formula  symmetry  case  theory  remark  result
ordered Sr0.5Ca0.5O  P4/mmm  V_O⁰ defect (next to 4 Ca and 2 Sr), 32-atom cell, from the pure elements  DFT (r2SCAN)  -  energy of formation 6.88 eV
Ti3Ir2Zn3  P-62m  -  DFT (PBEsol)  -  heat of formation -0.50 eV/atom
In2BAs3  P3m1  Ga_In defect (site 4 of 4), 1 in 16  AM05  -  calculated E_LUMO − E_HOMO 0.000 eV
Cd2Ge2PAs3  C2  -  DFT (r2SCAN)  -  atomic volume 24.6 Å^3/atom
Si2CN4  Aea2  Ni_Si defect, 12.5% Ni  MS1  -  net spin magnetization integrated over the cell 4 μB; maximum local spin moment 1.890 μB
PtBa6As2  C2/m  -  hybrid DFT (HSE06)  -  calculated band gap 0.00 eV
In3Pd12W  P4/mmm  V_Pd⁰ defect (site 5 of 5), 32-atom cell  DFT (r2SCAN)  -  density of electronic states g(E) within roughly 0.4 eV on either side of the Fermi level 0.448 states/eV per atom
Ga2PdY3Mg3  P31m  -  DFT (r2SCAN)  -  density of electronic states g(E) within roughly 0.4 eV on either side of the Fermi level 0.670 states/eV per atom
CaGaAsO  P63mc  -  r2SCAN+D3(BJ)  -  hole eff. mass (directional harmonic avg.) 0.233 m_0
Cu2YSi2  I4/mmm  -  DFT (r2SCAN)  -  calculated band gap 0.00 eV
InPd3  Pmmn  (100) facet, 6.9 Å film  DFT (r2SCAN)  -  mean nearest-neighbor separation 2.776 Å; vertical distance between the film's topmost and bottommost nuclei 4.584 Å; closest atom–atom distance 2.761 Å
cubic perovskite SrSiO3  -  Ca_Sr defect, 1 in 8  hybrid DFT (HSE06)  -  calculated largest gap near EF 4.974 eV; calculated E_LUMO − E_HOMO 4.974 eV
RuCaAsF  P4/nmm  (100) facet, 8.1 Å film  PBEsol+DMFT  -  largest screened d-shell local moment in the paramagnetic phase 0.187 μB; largest instantaneous d-shell magnetic moment 1.472 μB; quasiparticle mass enhancement 1.165
RbLuO2  P63/mmc  neutral Lu vacancy, 32-atom cell, from the pure elements  hybrid DFT (HSE06)  doubtful: it includes the strain energy of another functional's geometry  energy of formation 13.55 eV
AlIn2N2As  P3m1  S_As defect, 1 in 4  DFT-LDA  -  density of electronic states g(E) within roughly 0.4 eV on either side of the Fermi level 0.075 states/eV per atom
W2Nb2S5Se3  P1  -  optB88-vdW  -  density of electronic states g(E) within roughly 0.4 eV on either side of the Fermi level 0.393 states/eV per atom
In2AgAu6  P42/mnm  -  hybrid DFT (HSE06)  doubtful: it includes the strain energy of another functional's geometry  heat of formation -0.14 eV/atom
TiSc8C6  P1  middle pair  DFT (PBEsol)  -  shortest Ti–Ti distance 5.253 Å
chalcopyrite AlCuS2  -  Pt_Al defect, 1 in 8  TM  doubtful: it includes the strain energy of another functional's geometry  substitutional energy 3.80 eV
Pd20Te7  R-3  Cu_Pd defect (site 3 of 4), 1 in 20  DFT (r2SCAN)  -  substitutional energy 0.54 eV
Au2La3As4  C2/m  -  MACE-MPA-0 (machine-learned potential)  -  atomic volume 25.2 Å^3/atom
IrCuK2H6  P-3m1  (11-20) facet, 5.6 Å film  DFT (r2SCAN)  -  electron affinity χ 1.22 eV
Ga3Pd2Gd  P6/mmm  -  SOGGA  -  density of electronic states g(E) within roughly 0.4 eV on either side of the Fermi level 0.433 states/eV per atom; spin polarisation in the vicinity of the Fermi level -14.47 %; maximum local spin moment 6.808 μB
Mo4VSi3  I4/mcm  (101) facet, 8.6 Å film  hybrid DFT (HSE06)  doubtful: it includes the strain energy of another functional's geometry  surface formation energy 2.62 J/m^2